O vacancy close to the o-Hf0.5Zr0.5O2(100)/a-Al2O3 heterointerface, 2.1 Å into the orthorhombic Hf0.5Zr0.5O2 from interface 1, at a site bonded to 2 Hf + 1 Zr | DFT-HSE06 (remark: one site in one model; this method missed its lab check) | +1/0 CTL referenced to the VBM of amorphous Al2O3 4.15 eV | (+1/0) charge transition level below the CBM of amorphous Al2O3 1.29 eV | ε(0/-2) above the valence band of orthorhombic-phase Hf0.5Zr0.5O2 5.33 eV | trap depth ε(0/-2) below the o-Hf0.5Zr0.5O2 CBM 0.24 eV | 0/-2 CTL referenced to the VBM of amorphous Al2O3 5.04 eV | (0/-2) charge transition level below the CBM of amorphous Al2O3 0.40 eV
V_Ga near the interface of Al2O3 with the As-terminated (001) face of In0.5Ga0.5As, 8.4 Å into the In0.5Ga0.5As from interface 2, the lower As-terminated (001) face of In0.5Ga0.5As against Al2O3, at a site bonded to 4 As | DFT-HSE06 (remark: one site in one model; one charge is only metastable; the defect moves or rebonds away from this site; not converged with the cell's size; this method missed its lab check) | +1/-3 CTL referenced to the VBM of amorphous Al2O3 4.18 eV | (+1/-3) charge transition level below the CBM of amorphous Al2O3 1.26 eV
near-interfacial H_i defect in an a-Al2O3/a-SiO2 stack, 1.5 Å into the amorphous Al2O3 from interface 1, bonded to 1 O at charge +1, bonded to 2 Al at charge -1 | TASK (remark: one site in one model; its depth differs with its charge; the same calculation in HSE06 missed its lab check) | +1/-1 CTL referenced to the VBM of amorphous Al2O3 3.13 eV
interstitial H near the Al2O3–InAs(001) interface (In-terminated InAs), 0.1 Å into the amorphous Al2O3 from interface 2, the lower cation-terminated (001) face of InAs against Al2O3, bonded to 1 O at charge +1, bonded to 1 O at charge -1 | DFT-HSE06 (remark: one site in one model; one charge is only metastable; includes a wider rearrangement of the stack; the H stays a proton, with its electrons on the stack's own atoms; a charge may be bound only by the small cell; an unsure charge correction; this method missed its lab check) | 0/-1 CTL referenced to the VBM of amorphous Al2O3 2.59 eV | (0/-1) charge transition level below the CBM of amorphous Al2O3 2.85 eV
an O vacancy near the interface of Al2O3 on Ge(001), 6.0 Å into the amorphous Al2O3 from interface 1, the upper (001) face of Ge against Al2O3, at a site bonded to 3 Al | DFT-HSE06 (remark: one site in one model; one charge is only metastable; includes a wider rearrangement of the stack; not converged with the cell's size; a lower structure may be missing; this method missed its lab check) | +2/0 CTL referenced to the VBM of amorphous Al2O3 4.71 eV | (+2/0) charge transition level below the CBM of amorphous Al2O3 0.73 eV
O vacancy near the interface of amorphous Al2O3 on one-layer MoS2, 4.4 Å into the amorphous Al2O3 from interface 1, at a site bonded to 3 Al | HSE06+D3(BJ) (remark: one site in one model; one charge is only metastable; includes a wider rearrangement of the stack; not converged with the cell's size; a lower structure may be missing; this method missed its lab check) | +2/0 CTL referenced to the VBM of amorphous Al2O3 3.37 eV | (+2/0) charge transition level below the CBM of amorphous Al2O3 2.07 eV
missing C atom near the Al2O3/4H-SiC(0001) interface, 4.0 Å into the 4H-SiC from interface 1, the Si face, (0001), of 4H-SiC against Al2O3, at a site bonded to 4 Si | DFT-HSE06 (remark: one site in one model; this method missed its lab check) | +1/0 CTL referenced to the VBM of amorphous Al2O3 3.11 eV | (+1/0) charge transition level below the CBM of amorphous Al2O3 2.33 eV | Fermi level above the 4H-SiC VBM at which charge states 0 and -1 have equal formation energy 2.79 eV | energy of the 4H-SiC CBM above the 0/-1 transition level 0.35 eV | 0/-1 CTL referenced to the VBM of amorphous Al2O3 4.32 eV | (0/-1) charge transition level below the CBM of amorphous Al2O3 1.12 eV
N substituting for O near the a-Al2O3/a-InGaZnO4 interface, 1.8 Å into the amorphous InGaZnO4 from interface 2, at a site bonded to 2 In + 2 Zn | DFT-HSE06 (remark: one site in one model; the glass itself may hold the carrier; includes a wider rearrangement of the stack; not converged with the cell's size; an unsure charge correction; this method missed its lab check) | +4/-1 CTL referenced to the VBM of amorphous Al2O3 2.02 eV | (+4/-1) charge transition level below the CBM of amorphous Al2O3 3.42 eV
a regular O atom (as a self-trapping site) near the interface of amorphous Al2O3 on amorphous InGa3Zn2O8, 1.9 Å into the amorphous Al2O3 from interface 2, at a site bonded to 2 Al | DFT-HSE06 (remark: one site in one model; the glass itself may hold the carrier; this method missed its lab check) | +1/0 CTL referenced to the VBM of amorphous Al2O3 0.52 eV | (+1/0) charge transition level below the CBM of amorphous Al2O3 4.92 eV